DFT results

Hf2Ni2Sn (space group P4/mbm), -0.5% uniaxial strain along [001] | SevenNet-0 (machine-learned potential) | E_strain: 0.069 meV atom⁻¹ | uniaxial stress σ (positive in tension): -0.263 GPa
In2SbBi (space group P4mm) | LDA | atomic volume: 28.1 Å³/atom
alpha-tungsten diphosphide | r2SCAN+rVV10 | DOS within ~0.2 eV of E_F: 0.260 states/eV per atom
antifluorite lithium telluride | PBE+D3 | harmonic mean of the directional hole effective masses: 0.453 m₀
bismuth nickelate (space group R3c), +1.6% biaxial strain in the (0001) plane, other dimensions held | PBEsol | ⟨d_NN⟩: 2.041 Å | shortest Bi nearest-neighbour distance: 2.358 Å | distance from Bi to its farthest first-shell neighbor: 2.422 Å
SeBr (space group Aea2), at 2 GPa | r²SCAN | conduction-band effective mass: 0.41 m₀
ilmenite-type MnSnO3 (space group R-3), +3% biaxial strain in the (0001) plane, other dimensions held | LDA+U | magnetic moment per atom: 0.00 μB per atom
Co3Ni2Si10 (space group C2/m), -1% uniaxial strain along [100] | GFN1-xTB (tight binding) | atomic volume: 14.0 Å³/atom